compound	symmetry	method	remark	energy relative to the wurtzite structure [meV/atom]
zinc-blende BeS	F-43m, no. 216	DFT (LDA)	doubtful: it includes the strain energy of another functional's geometry	-6.37
GaN	P63/mmc	r2SCANh	doubtful: it includes the strain energy of another functional's geometry	625.1